First-principles data

Q: What does DFT (r2SCAN) give for Fe3GaAl (R-3m)?
A: The lowest energy change on exchanging the positions of two dissimilar atoms is -0.04 eV.

Q: What does r2SCAN+U give for ZnMnTi2O6 (R3)?
A: The mass density is 4.92 g/cm³ and the E_compound − E_competing phases is 41 meV atom⁻¹.

Q: What does r2SCAN+rVV10 give for Rh4Sn5 (P-4c2)?
A: The mean atomic volume is 19.5 Å3/atom.

Task: estimate the r2SCAN+rVV10 result for Fe6ZnInN2 (C2/m).
Answer: mean atomic volume 11.5 Å3/atom

Q: What does DFT (r2SCAN) give for a neutral vacant O site in VO(AsO4) (P2_1/c) (O-rich conditions)?
A: The E_form is 2.06 eV.

Task: estimate the DFT (r2SCAN) result for Ti2CoNi5 (Cmcm).
Answer: mass density 8.16 g/cm³, E_compound − E_competing phases 26 meV atom⁻¹, energy of cohesion 5.07 eV/atom and N(EF) 0.45 per eV per atom

Q: What does r2SCANh give for Sr3MgZr4(AsO4)8 (Cm) (non-spin-polarized)?
A: The ΔHf is -2.34 eV/atom.

Q: What does DFT (r2SCAN) give for the (101) surface of Ge2TcSi21O48 (P1)?
A: The surface energy γ is 1.27 J m⁻².

Task: estimate the r2SCAN+rVV10 result for AgMgGaTe3 (Cm).
Answer: G 14 GPa and elastic modulus 38 GPa

Task: estimate the band alignment in G0W0 (on r2SCAN's bands) result for the (110) surface of Ca2Si5N8 (Cc).
Answer: E_vac − E_VBM (G0W0, lowest-energy surface) 6.79 eV and E_vac − E_CBM (G0W0, most stable face) 1.37 eV

Task: estimate the DFT (r2SCAN) result for BaRu2O8 (C2/m) (remark: the magnetic order is undecided).
Answer: net spin moment 0.18 μ_B/atom

Task: estimate the an optimally tuned hybrid (PBE-based) result for ZnIn2GeO6 (R3).
Answer: optimally tuned short-range exact-exchange fraction 23.6 % and spread Ω of the Wannier function used in the optimal tuning 1.17 Å²

Task: estimate the DFT (r2SCAN) result for Bi12CuIn3O28 (C2).
Answer: mass density 8.80 g/cm³, E_compound − E_competing phases 61 meV atom⁻¹ and energy of cohesion 3.88 eV/atom

Task: estimate the DFT (r2SCAN) result for Ti3Nb13 (Amm2).
Answer: G 24 GPa and elastic modulus 67 GPa

Q: What does DFT (r2SCAN) give for Pr2Rh5Sn4 (Fmmm)?
A: The mass density is 9.00 g/cm³, the E_compound − E_competing phases is 77 meV atom⁻¹ and the N(EF) is 0.41 per eV per atom.

Q: What does DFT (r2SCAN) give for a dilute Si impurity in TiNbN2 (P4/mmm)?
A: The ΔH_sol(Si on N site) is 3.64 eV, the heat of solution of silicon on the nitrogen sublattice at the solubility limit is 4.56 eV and the volume change per Si atom substituting for N is 11.9 Å3.